DFT results

formula	symmetry	case	theory	remark	result
PbTe (lead(II) telluride)	-	sheet	DFT (LDA)	without LO-TO splitting	ω_max(Γ) 135 cm-1
VO2 (vanadium dioxide)	Fm-3m, no. 225	-	DFT (LDA)	-	density of electronic states g(E) within roughly 0.2 eV on either side of the Fermi level 0.635 states/eV per atom; ⟨v_F⟩ 1.509 10⁵ m/s; spin polarization near E_F 99.99 %; polycrystalline shear modulus in the Voigt-Reuss-Hill approximation 119.8 GPa; polycrystalline Young's modulus (Hill) 317.9 GPa; elastic stiffness coefficient c11 637.6 GPa